First-principles data

1. Al$_3$NP$_2$ (P3m1), under biaxial strain of +3% in the (0001) plane: r2SCAN meta-GGA average volume per atom 17.6 Å^3/atom
2. ordered Al$_{1.5}$In$_{0.5}$O$_3$ (R3): MACE-MPA-0 (machine-learned potential) average volume per atom 9.7 Å^3/atom